Crystal; Symmetry; Case; Functional; Remark; Cubic-to-harmonic force ratio in percent at classical thermal displacements; Percent 4-phonon contribution to τ⁻¹ of heat-carrying phonons; Percentage of lattice thermal conductivity from wave-like tunnelling
CaPtIrO6; P-31c; at a temperature of 600 K; r2SCAN; -; 20; 9; 6
LiNi2P3O10; P21/m; at a temperature of 300 K; r2SCAN+U; -; 13; 10; 8
CuGaCr4Se8; F-43m; at a temperature of 600 K; r2SCAN; -; 24; 11; 6
Y3RhO6; R-3; at a temperature of 300 K; r2SCAN; -; 15; 2; 4
MnO(SeO4); C2/c; at 300 K; r2SCAN+U; -; 16; 11; 4
rhombohedral yttrium oxyfluoride; -; at a temperature of 300 K; r2SCAN; -; 15; 5; 5
CdIn4Sb4Se; R3m; at 600 K; r2SCAN+rVV10; -; 28; 35; 5
La2TiS5; Pnma; at a temperature of 300 K; r2SCAN; -; 15; 4; 13
Gd2OSe2; Pnma; at a temperature of 600 K; r2SCAN; -; 23; 10; 13
tellurium trioxide (TeO3); R-3c; at a temperature of 600 K; r2SCAN; -; 18; 5; 2
SrBiO2I; Cmcm; at 300 K; r2SCAN; -; 17; 13; 4
niobium sesquioxide (Nb2O3); R-3; at a temperature of 600 K; r2SCAN; -; 19; 4; 6
perovskite RbPdF3; -; at a temperature of 300 K; r2SCAN; -; 26; 25; 15
Ba6As3O; Cmc21; at a temperature of 300 K; r2SCAN+rVV10; -; 23; 6; 16
La2Fe2S5; Cmc21; at a temperature of 300 K; r2SCAN; -; 19; 20; 35
GeSi2As3; C2/m; at a temperature of 300 K; r2SCAN+rVV10; -; 14; 6; 0.00
Sr2Bi2O5; P21/m; at 600 K; r2SCAN; -; 27; 12; 19
Mg2V3O8; C2/m; at a temperature of 300 K; r2SCAN+U; -; 15; 5; 9
Ca6N2Te3; R-3c; at a temperature of 600 K; r2SCAN+rVV10; -; 22; 10; 22
K2LiAlP2; Ibam; at a temperature of 300 K; r2SCAN; -; 21; 8; 4
Sr2P2S6; P21/c; at a temperature of 300 K; r2SCAN; -; 16; 7; 8
ZnNiFe4O8; R3m; at a temperature of 300 K; r2SCAN+U; -; 18; 6; 9
nickel(II) hexafluoroantimonate (NiSb2F12); P-1; at a temperature of 300 K; r2SCAN+U+rVV10; -; 17; 16; 13
iron mononitride (FeN); F-43m; at a temperature of 600 K; r2SCAN; These force constants put the top of the spectrum at 581 cm⁻¹, where frozen waves give 616, so the fit is doubtful; 27; 35; 0.00
MnNb2S6; C2/m; at a temperature of 600 K; r2SCAN+rVV10; -; 21; 7; 2
YSbS3; P21/m; at a temperature of 600 K; r2SCAN+rVV10; -; 25; 12; 14
HfTi3O8; P-1; at a temperature of 300 K; r2SCAN; -; 12; 10; 23
Mg2FeH6; Fm-3m; at 300 K; r2SCAN; -; 18; 16; 7
holmium aluminate (HoAlO3); Pnma; at a temperature of 300 K; r2SCAN; -; 12; 5; 5
Ti3Ni4Bi2Sb2; I-42m; at 600 K; r2SCAN; -; 21; 5; 4
Sc2P3N7; P-421m; at 300 K; r2SCAN; -; 11; 9; 7
MoMn2P12; C2/c; at a temperature of 600 K; r2SCAN; -; 17; 5; 4